DD-RSH-CAM gives O substituting for N (3-fold site) in SrN6 [Fddd] (1 in 36) a theoretical maximum bandgap in the neighbourhood of the Fermi energy of 5.866 eV, a theoretical highest occupied to lowest unoccupied eigenvalue gap of 5.866 eV, a total spin magnetic moment of the cell of 1 Bohr magnetons and a maximum site-projected spin moment of 0.241 Bohr magnetons. DFT (PBEsol) predicts that the neutral selenium vacancy (VSe) (4-fold site) in SrAg<sub>5</sub>Se<sub>4</sub> [Immm] (30-atom simulation cell) has an average outward displacement of the defect's nearest neighbors of 0.000 Å and a largest displacement of a host atom of 0.865 Å. DFT (PBEsol) predicts that Mn4FeRh7Si4 [P-43m] has a ΔE<sub>f</sub> of -0.6 eV/atom. MACE-MPA-0 (machine-learned potential) predicts that the neutral indium vacancy (VIn) (site 4 of 4) in In<sub>4</sub>Ga<sub>3</sub>As<sub>7</sub> [P1] (28-atom supercell, elemental reference states) has an E<sub>form</sub> of 1.9 eV. HLE16 predicts that Zn<sub>2</sub>PbMnO<sub>6</sub> [R3] has a theoretical electronic band gap of 0.9 eV. DFT (LDA) gives mercury at the thallium position (HgTl) in CsTlTe [P3m1] (1 out of 9) (remark: doubtful) a total spin magnetic moment of the cell of 0.492 Bohr magnetons and a maximum site-projected spin moment of 0.061 Bohr magnetons. HSE12s predicts that CoPtCuAl<sub>5</sub> (110) [P4mm] (8.0 Å slab) has a net spin moment of 0.2 μ_B/atom. WC predicts that bismuth oxyselenide (100) [C2/c] (16.5 Å slab) has an ionization potential (IP) of 4.5 eV. Experimentally, Bi2O2Se (I4/mmm) has an ionisation energy of 5.1 eV (n-type, valence band level). DFT (PBEsol) predicts that rhodium at the scandium position (RhSc) (8-fold site) in Sc<sub>5</sub>Si<sub>3</sub> [P6<sub>3</sub>/mcm] (1 out of 20) has a ΔE<sub>sub</sub> of 0.0 eV. MACE-MPA-0 (machine-learned potential) gives MnCo<sub>2</sub>Se<sub>6</sub> [C2/m] (remark: doubtful: it includes the strain energy of another functional's geometry) a ΔE<sub>f</sub> of -0.4 eV/atom. HISS+SOC predicts that Cs<sub>2</sub>CdGeTe<sub>4</sub> (100) [I-42m] (18.0 Å slab) has a theoretical electronic band gap of 1.7 eV. HSEsol gives neutral germanium on the tellurium site (GeTe) (site 10 of 10) in Ge<sub>4</sub>Bi<sub>3</sub>InTe<sub>10</sub> [Pm] (36-atom simulation cell) (remark: doubtful: the average over energy may be far from the value at the Fermi level itself, and can even change the other way) a density of states N(E) averaged over approximately E<sub>F</sub> ± 0.4 eV of 0.220 states/eV per atom. PET-OMat-S (machine-learned potential) predicts that Cs2LiFeCl6 [Fm-3m] (remark: not the ground state) has a lowest optical phonon frequency at Γ (imaginary shown as negative) of -110.1 cm⁻¹. DFT (LDA) predicts that indium at the tin position (InSn) (site 1 of 4) in Sn<sub>4</sub>GeS<sub>4</sub>Se [Cm] (1 out of 12) (remark: doubtful: it includes the strain energy of another functional's geometry) has a ΔE<sub>sub</sub> of 0.2 eV. MACE-MPA-0 (machine-learned potential) gives KBiSe<sub>2</sub> [R3m] a ΔE<sub>f</sub> of -0.8 eV/atom. DFT (r2SCAN) gives Ti<sub>3</sub>Co<sub>2</sub>Ga<sub>3</sub> [P-62m] a lattice constant a of 6.639 Å, a c-axis lattice parameter of 2.967 Å, a D<sub>calc</sub> of 6.902 g/cc, a nearest-neighbor distance averaged over all atoms of 2.527 Å and a shortest interatomic distance of 2.481 Å. SCAN+rVV10 gives the (100) surface of Mn2Fe3Ni2 [C2/m] (9.9 Å film) (remark: not the ground state; doubtful) an E<sub>vac</sub> − E<sub>F</sub> of 4.5 eV. hybrid DFT (HSE06) predicts that bismuth at the vanadium position (Bi<sub>V</sub>) in V<sub>3</sub>Ni [Pm-3n] (1 out of 24) has a density of states N(E) averaged over approximately E<sub>F</sub> ± 0.4 eV of 0.790 states/eV per atom. SevenNet-l3i5 (machine-learned potential) gives Rh<sub>3</sub>CuNi<sub>4</sub> [Cmmm] a shear sound speed (polycrystalline) of 2.609 km s⁻¹ and a Debye temperature from elastic wave velocities of 378.4 K. DFT (r2SCAN) gives neutral aluminum on the boron site (AlB) in Ga<sub>2</sub>AlBAs<sub>4</sub> [Cm] (48-atom simulation cell) an average outward displacement of the defect's nearest neighbors of 0.265 Å and a largest displacement of a host atom of 0.277 Å. PBEsol+U predicts that a neutral O vacancy (site 5 of 5) in V2O5 [Cc] (28-atom cell) has a total spin magnetic moment of the cell of 1.997 Bohr magnetons and a maximum site-projected spin moment of 0.989 Bohr magnetons. DFT (r2SCAN) gives CaY<sub>2</sub>Te<sub>3</sub> (11-20) [P-3m1] (8.7 Å slab) a nearest-neighbor distance averaged over all atoms of 3.028 Å, a geometric slab thickness excluding atomic radii of 7.066 Å and a shortest interatomic distance of 2.923 Å. DFT (r2SCAN) predicts that MgCuSb (10-10) [P6<sub>3</sub>mc] (11.2 Å slab) has a specific surface energy of 0.9 J/m2. r2SCAN+SOC predicts that a neutral Ar interstitial in ZnNbF6 [P312] (24-atom cell, from the pure elements) (remark: doubtful: it includes the strain energy of another functional's geometry) has an E<sub>form</sub> of 2.6 eV.